At the HSE06 level, RuPtNi3Al3 (space group Amm2) shows a density of states within about 0.4 eV of the Fermi level of 0.332 states/eV per atom. According to PBEsol, Fe3PtNi8 (space group P2/m, No. 10) has a lattice constant a of 5.019 Å, a lattice constant b of 3.526 Å and a lattice constant c of 7.924 Å. At the HSE06 level, a (100) slab of Au4InSnSb2 (space group I4/mmm, No. 139) (11.3 Å thick film) (remark: doubtful) shows a density of states within about 0.2 eV of the Fermi level of 0.364 states/eV per atom. According to r2SCAN+rVV10, ordered Hf0.25Zr0.75Sb0.5As0.5 (space group P3m1, No. 156) has a density of states within about 0.4 eV of the Fermi level of 0.304 states/eV per atom. According to HSE06+D3(BJ), a nanosheet of Zr2TiTe6 (space group C2/m, No. 12) (2L) has a density of states within about 0.2 eV of the Fermi level of 0.203 states/eV per atom. According to r²SCAN, Bi replacing Te (BiTe) (3-fold site) in BaYAgTe3 (space group Cmcm, No. 63) (substitution level 1/18) has a lattice constant a of 4.518 Å, a lattice constant b of 15.14 Å, a lattice constant c of 11.50 Å, a mean distance from the doped site to its 3 nearest neighbours of 3.057 Å and a change in volume per atom of -0.108 %. According to r²SCAN, a neutral Sn monovacancy (VSn) (site 3 of 3) in Sr2Mg3GaSn4 (space group P-4m2, No. 115) (30 atoms per supercell, pure elements as reference) has a formation energy of 1.53 eV. According to PBEsol, Gd replacing Nd (GdNd) in NdCoSi3 (space group I4mm, No. 107) (substitution level 1/5) has a lattice constant a of 4.040 Å, a lattice constant c of 9.523 Å, a mean distance from the doped site to its 17 nearest neighbours of 3.109 Å and a change in volume per atom of -0.317 %. According to r2SCAN+rVV10, Mn substituting for Fe in FePd6In (space group P4/mmm) (1 in 4) (remark: doubtful: it includes the strain energy of another functional's geometry) has a substitution energy of -0.89 eV. According to HSE06, S replacing Se (SSe) (site 1 of 4) in ordered Mg0.25Cd0.75Se0.5Te0.5 (space group P3m1, No. 156) (substitution level 1/12) has a calculated widest gap near the Fermi level of 1.138 eV and a calculated gap between filled and empty levels of 1.138 eV. At the r2SCAN+SOC level, a neutral Al monovacancy (VAl) in Ti2RuAl3 (space group P63/mmc, No. 194) (36 atoms per supercell, pure elements as reference) shows a formation energy of 2.55 eV. At the r²SCAN level, Pt6Ag3AuCu4 (space group P1) shows a density of states within about 0.4 eV of the Fermi level of 0.540 states/eV per atom and an energy of mixing from Pt3Ag2Cu2 and Pt3Au2Cu2 in the C2/m structure of -2.434 meV/atom. At the PBEsol level, ordered Mg0.2Cd0.2Zn0.6Te (space group R3m, No. 160) shows an elastic constant C13 of 28.65 GPa, an elastic constant C33 of 80.73 GPa, an elastic constant C44 of 15.05 GPa, a Poisson's ratio (Hill average) of 0.323, a longitudinal speed of sound in a polycrystal of 3.585 km/s and a transverse speed of sound in a polycrystal of 1.832 km/s. At the PBEsol level, Hf2IrSi2 (space group P4/mbm) (remark: doubtful: two programs disagree under PBEsol) shows an extinction coefficient at 589 nm of 2.326. According to HSEsol, a (10-10) slab of In2Sn7 (space group P-31m, No. 162) (19.7 Å thick film) (remark: doubtful) has a density of states within about 0.2 eV of the Fermi level of 0.471 states/eV per atom. At the vdW-DF-cx level, a (001) slab of ZrTiC (space group C2/m, No. 12) (10.8 Å thick film) shows a density of states within about 0.2 eV of the Fermi level of 0.939 states/eV per atom.